Calculated properties

When Ca4MgZn3Ge4 in Imm2 is calculated with DFT-HSE06, the computed bandgap is 0.00 eV. When ZrHf₄Co in P4/mmm (uniaxial [001] strain of -2.4%) is calculated with DFT-r2SCAN, the volume per atom is 19.9 Å³ per atom. We ran DFT-PBEsol on Cs₂NaIrCl₆ in Fm3̄m (same cell size and shape as Cs₂AgIrCl₆) and found that its computed min. direct gap is 1.476 eV. When CdB₂O₄ in I4/m is calculated with DFT-r2SCAN, the volume per atom is 10.2 Å³ per atom.